Compound & Symmetry & System & Theory & Remark & Result \\
\hline
NbMo2Si6 & C222 & - & HSE06 hybrid DFT & - & density of states within about 0.2 eV of the Fermi level 0.220 states/eV per atom \\
Hf$_{3}$Zn$_{2}$In & P4/mmm & - & r2SCAN-L & - & density of states within about 0.2 eV of the Fermi level 0.781 states/eV per atom \\
HgSnBiAs & I2$_{1}$2$_{1}$2$_{1}$ & - & OFR2 & - & density of states within about 0.2 eV of the Fermi level 0.122 states/eV per atom \\
TiNb3B4 & Pmm2 & - & r2SCAN meta-GGA & - & density of states within about 0.2 eV of the Fermi level 0.264 states/eV per atom \\
AgCuSb & F-43m & - & HSE06 hybrid DFT & - & density of states within about 0.2 eV of the Fermi level 0.294 states/eV per atom; mean Fermi velocity 11.62 10⁵ m/s \\
Ni5Tl & Cmmm & - & HSE06 hybrid DFT & doubtful: the cell isn't fully relaxed & density of states within about 0.2 eV of the Fermi level 0.311 states/eV per atom; spin polarisation near the Fermi level -19.40 %; largest spin moment on one atom 0.861 μB \\
HfV3P2 & I4mm & -0.75% biaxial strain in the (110) plane & HISS & - & density of states within about 0.2 eV of the Fermi level 0.403 states/eV per atom; energy relative to the unstrained cell 2.554 meV/atom; mean in-plane stress, positive in tension -4.117 GPa \\
BaLaPd$_{2}$P$_{2}$ & P$\bar{3}$m1 & - & GGA-PBEsol & - & density of states within about 0.2 eV of the Fermi level 0.262 states/eV per atom \\